Computed values

With HSE06 hybrid DFT, we obtain for Hg3ZnCu2B2Se8 (C2, monoclinic) (remark: doubtful: it includes the strain energy of another functional's geometry) an E_mix (ref. CuHg2BSe4 and CuZn2BSe4, both I-4) of -2.455 meV/atom.